First-principles data

According to PET-OMat-S (machine-learned potential), the (100) face of Ag4Zn5 (space group I4/mmm) (film 4.1 angstroms in thickness) has a surface energy of 0.8 J/m2.
At the SOGGA level, the (10-10) face of BaCaF2 (space group R-3m) (film 6.3 angstroms in thickness) shows a work function of 2.3 eV.
At the r²SCAN level, In3P2As (space group Pmm2) shows a volume of 27 Å³/atom.
According to SCAN, SrCaNI (space group P-6m2) has a calculated widest gap near the Fermi level of 2.528 eV and a calculated gap between filled and empty levels of 2.528 eV.
According to PET-OMat-S (machine-learned potential), V_Cu^{0} (site 3 of 4) in Au5Cu7 (space group C2/m) (in the copper-rich limit, using a cell of 36 atoms) has a defect formation energy of 0.7 eV.
At the GGA-PBEsol level, VCoNi2Si5 (space group Imm2) shows an elastic Debye temperature of 559.4 K.
According to r²SCAN, InAl7N8 (space group Cm) has a lattice constant a of 10.17 Å, a lattice constant b of 6.314 Å and a lattice constant c of 7.463 Å.
At the SCAN+rVV10 level, Mo2CoNi (space group I4/mmm) shows a net moment of 0.2 μB/atom.
According to GGA-PBEsol, the (100) face of CaAu2GaGe (space group P4/nmm) (film 4.3 angstroms in thickness) (remark: doubtful) has a density of states within about 0.2 eV of the Fermi level of 0.331 states/eV per atom.
At the GGA-PBEsol level, the (100) face of RaSr2F6 (space group I4/mmm) (film 6.3 angstroms in thickness) shows an electron affinity of 1.0 eV.
According to PBEsol+DMFT, Zr3Pd2In (space group P4/mmm) has a largest lasting moment of a d shell in the paramagnet of 0.020 μB, a largest instantaneous moment of a d shell of 0.796 μB and a mass enhancement of the quasiparticles of 1.008.
According to HSE, the (100) face of Ag2GeSTe2 (space group Cmc21) (film 13.0 angstroms in thickness) has an ionization energy of 5.4 eV.
At the TASK level, the (101) face of Nb5In (space group P4/mmm) (film 9.6 angstroms in thickness) shows a density of states within about 0.2 eV of the Fermi level of 0.657 states/eV per atom.
At the GGA-PBEsol level, MnAlSi (space group Pnma) (remark: doubtful) shows a hole mass (harmonic mean over directions) of 1.177 m_e.
At the GGA-PBEsol level, Tl_i^{0} in FrTl2In (space group P21/m) (supercell of 32 atoms) shows a largest shift of a host atom of 1.093 Å.
At the r²SCAN level, the (110) face of InSn (space group I41/amd) (film 5.1 angstroms in thickness) shows a density of states within about 0.2 eV of the Fermi level of 0.492 states/eV per atom.
At the SevenNet-0 (machine-learned potential) level, PuPd2 (space group Fd-3m) shows a volume of 21 Å³/atom.
At the HSE level, Fe3Ni5 (space group Cmmm) shows an energy of formation of -0.2 eV/atom.
According to r2SCAN+SOC, LiMg3Rh4Zn4 (space group Cm) has a density of states within about 0.4 eV of the Fermi level of 0.316 states/eV per atom.
According to GGA-PBEsol, Hf2Zr2WC5 (space group R3m) has a density of states within about 0.4 eV of the Fermi level of 0.229 states/eV per atom.
According to r²SCAN, the (10-10) face of BeZn2STe2 (space group P63mc) (film 3.5 angstroms in thickness) has an ionization energy of 5.4 eV.
According to MS0, I substituting for S in KCuS (space group Pnma) (1 in 8) has a net spin moment of the cell of 1 μB and a largest spin moment on one atom of 0.124 μB.
At the HISS+SOC level, NaAg2TlSe2 (space group P-3m1) shows a calculated band gap of 0.9 eV.
At the MACE-MPA-0 (machine-learned potential) level, Ti3Pt3Ge2Si (space group Imm2) shows a volume of 18 Å³/atom.
At the HSE level, the (110) face of RhNi4 (space group I4/mmm) (film 3.6 angstroms in thickness) (remark: doubtful: the run may have ended in a false, metastable or unconverged electronic or spin state) shows a density of states within about 0.2 eV of the Fermi level of 0.323 states/eV per atom, a spin polarisation near the Fermi level of -16.08 % and a largest spin moment on one atom of 1.327 μB.
At the HSEsol+SOC level, the (010) face of NbCuSn (space group Pnma) (film 7.8 angstroms in thickness) shows a work function of 4.3 eV.
According to HSE, Pd substituting for Cu in CuMoO4-III (space group P-1) (1 in 4) (remark: not the ground state; doubtful: it includes the strain energy of another functional's geometry) has a substitution energy of 0.8 eV.
At the r2SCAN+rVV10 level, ZnAlAsS (space group R3m) shows a calculated band gap of 1.7 eV.
According to GGA-PBEsol, the (001) face of CsAuSe2S (space group C2/c) (film 10.6 angstroms in thickness) has an ionization energy of 4.9 eV.
According to HISS, Cu2BiInSe4 (space group I-42m) has a calculated widest gap near the Fermi level of 1.831 eV and a calculated gap between filled and empty levels of 1.831 eV.
At the GGA-PBEsol level, Gd_Lu in scheelite-type LuVO4 (space group I41/a) (substitution level 1/4) shows a lattice constant a of 4.976 Å, a lattice constant c of 11.03 Å, a mean distance from the doped site to its 8 nearest neighbours of 2.363 Å and a change in volume per atom of 1.721 %.
At the r²SCAN level, SrCa3Cu2Sb2 (space group P-4m2) shows a density of 4.492 g/cm³, a mean distance to the nearest neighbour of 3.228 Å, a lattice constant a of 5.341 Å, a lattice constant c of 7.496 Å, a mean distance from Sr to its 8 nearest neighbours of 3.326 Å and a mean distance from Ca to its 8 nearest neighbours of 3.243 Å.